Calculated properties

Task: estimate the ωB97M-V/C-PCM//B3LYP-D4 result for the breaking of the silicon-silicon bond in SiH(SiH3)2-SiH3 (a molecular model of silicon) by the OH⁻ ion in water (no further explicit waters, etchant at 1 mol/L, associative path) (remark: this method missed its lab check; the change with temperature is unreliable; with so few waters the barrier may be far off).
Answer: log10(k_Eyring/s⁻¹) per bond at 80 °C with 1 mol/L etchant 9.0

Task: estimate the r2SCAN-D4/SMD//B3LYP-D4 result for the aqueous cleavage of the Si-Si bond of Si(OH)3-SiH2CH3 (a cluster model of carbon-doped silicon) by water (associative mechanism, in pure water, 3 extra water molecules treated explicitly) (remark: this method missed its lab check; the change with temperature is unreliable).
Answer: common logarithm of the transition-state theory (TST) rate per bond per second in pure water at 80 °C -5.7 and common logarithm of the transition-state theory (TST) rate per bond per second in pure water at 160 °C -4.0

Task: estimate the PBE0-D3(BJ)/SMD//B3LYP-D4 result for the aqueous cleavage of the Si-O bond of Si(OH)2-O in the ring Si(OH)2O(SiH2O)3 (a cluster model of SiO2) by HF (3 further explicit waters, etchant at 1 mol/L, associative path) (remark: this method missed its lab check; the change with temperature is unreliable).
Answer: log10(k_Eyring/s⁻¹) per bond at 80 °C with 1 mol/L etchant 2.1

Q: What does r2SCAN-D4/SMD//B3LYP-D4 give for HF2⁻-mediated Ge–O cleavage of Ge(OH)F2-OSiH3, a cluster model of oxidized SiGe, in aqueous solution (3 extra explicit H2O, [etchant] = 1 M, associative pathway) (remark: this method missed its lab check; the change with temperature is unreliable)?
A: The log10(k_Eyring/s⁻¹) per bond at 80 °C with 1 mol/L etchant is 5.9.

Task: estimate the r2SCAN-D4/SMD//B3LYP-D4 result for the aqueous cleavage of the Zr-O bond of Zr(OH)3-OZr(OH)3 (a cluster model of ZrO2) by HO2⁻ (keeping its O-O bond) (3 further explicit waters, etchant at 1 mol/L, a path on which the metal first binds the new group) (remark: this method missed its lab check; the change with temperature is unreliable; the metal has fewer neighbors than in many solids, so may react far more easily than its film; the metal may hold too few waters; ωB97M-V's barriers on metals are below measured ones; forms with a further bridge, which can be much lower, were left out).
Answer: log10(k_Eyring/s⁻¹) per bond at 80 °C with 1 mol/L etchant 7.3

Q: What does LC-ωPBE-D3(BJ)/SMD//B3LYP-D4 give for the breaking of the Ge-O bond in a cluster model of GeO2, Ge(OH)3-OGe(OH)3, on reaction with H3PO4 in the aqueous phase (6 extra explicit H2O, [etchant] = 1 M, associative pathway) (remark: this method missed its lab check; the change with temperature is unreliable; B3LYP-D4 and ωB97M-V disagree, so the saddle may be misplaced)?
A: The log10(k_Eyring/s⁻¹) per bond at 80 °C with 1 mol/L etchant is 4.6 and the log10(k_Eyring/s⁻¹) per bond at 160 °C with 1 mol/L etchant is 3.7.

Task: estimate the LC-ωPBE-D3(BJ)/SMD//B3LYP-D4 result for the Ti–O bond-breaking reaction between OH⁻ and Ti(OSiH3)2(OH)-OSiH3 (titanium silicate in the cluster approximation) under aqueous conditions (extra explicit H2O: 3, etchant: 1 mol/L, reaction type: hydrolysis) (remark: this method missed its lab check; the change with temperature is unreliable; the metal has fewer neighbors than in many solids, so may react far more easily than its film; the metal may hold too few waters; ωB97M-V's barriers on metals are below measured ones; forms with a further bridge, which can be much lower, were left out).
Answer: log10(k_Eyring/s⁻¹) per bond at 80 °C with 1 mol/L etchant 8.4

Q: What does LC-ωPBE-D3(BJ)/SMD//B3LYP-D4 give for acid-hydrolytic Ge-H bond rupture in the Ge(SiH3)3-H cluster of SiGe with H3O⁺ in water (1 M etchant, +3 explicit H2O, direct reaction, no adduct formed) (remark: this method missed its lab check; the change with temperature is unreliable; ωB97M-V's barriers for Ge and SiGe are far above those from measured etch rates)?
A: The log10(k_Eyring/s⁻¹) per bond at 80 °C with 1 mol/L etchant is -11.6 and the log10(k_Eyring/s⁻¹) per bond at 160 °C with 1 mol/L etchant is -8.6.